Computed values

Crystal  Case  Theory  Remark  ΔE relative to the polar phase [meV per 8-atom cell]
single layer of NbOI<sub>2</sub>-type NbOF<sub>2</sub>  row-alternating antipolar phase, in-plane cell taken from the polar form  r2SCAN+rVV10  not checked against measurements  -6.7
single layer of NbOI<sub>2</sub>-type TiOCl<sub>2</sub>  undisplaced configuration, lattice relaxed independently  r²SCAN  not checked against measurements  134.94
single layer of NbOI<sub>2</sub>-type NbOBr<sub>2</sub>  at +2% strain along the halogen-bridged axis with the other axis held, in a form with no polar shift, on the polar form's lattice  LDA  not checked against measurements; it has no polar well  0.0
NbOI<sub>2</sub>-type NbOClBr monolayer, Cl/Br bridge-ordered, metals dimerized across Cl  in a form with the cell's two metals shifted opposite ways, on the polar form's lattice  r²SCAN  not checked against measurements  10.10
single-layer ZrOI2 with the NbOI2-type structure  paraelectric phase, fully relaxed  LDA  not checked against measurements; it has no polar well  0.0
single layer of NbOI<sub>2</sub>-type NbOCl<sub>2</sub>  at -2% strain along the metal-oxygen chain axis with the other axis held, in a form with no polar shift, on the polar form's lattice  LDA  not checked against measurements; it has no polar well  0.0